Calculated properties

(100)-oriented Si0.5Ge0.5 with a bare surface (tilted dimers, p(2×2) superstructure), surface Ge atom (bonded to 2 Si and Ge, and to Hf of the adsorbate; 0.2 Å below the adsorbate-free surface's top heavy atom) beside intact adsorbed Hf(NMe2)4, coverage 0.82 per nm² | r2SCAN+rVV10 (remark: one random arrangement of the alloy; a bond of the surface opens) | minimum bond distance r_min(Ge–Si): 2.43 angstrom | largest bonded Ge–Si distance: 2.46 angstrom | d(Ge–Ge): 2.48 angstrom | interatomic distance of the Ge-Hf bond (substrate to adsorbate): 3.04 angstrom